DFT results

[GLLB-SC] BeO (P42/mnm): calculated smallest direct gap = 11.04 eV; vs expt.: BeO (P63mc): band gap = 10.59 eV (ground-state structure, not zinc-blende; at Γ)
[HSE] Mo1 O4 Sr1 (I41/amd): calculated smallest direct gap = 5.549 eV
[CAM-B3LYP+SOC] C4H6N2Te2Ge (Pmmn), at p = 3 GPa: calculated smallest direct gap = 5.571 eV
[HSE06+D3] C27H20OS2 (P-1): calculated smallest direct gap = 2.554 eV, hole mass (harmonic mean over directions) = 5.285 m_e
[r²SCAN] C1 Se2 (Cmce), at p = 0.5 GPa: calculated smallest direct gap = 2.187 eV
[HSE] TiSeO5 (C2/c): calculated smallest direct gap = 3.765 eV
[SOGGA] Br1 Cs1 O3 U1 (P21/m), ε_[010] = +3%, uniaxial: calculated smallest direct gap = 1.802 eV
[GW (G0W0@r2SCAN)] SnSiO4 (Cmmm): calculated smallest direct gap = 4.856 eV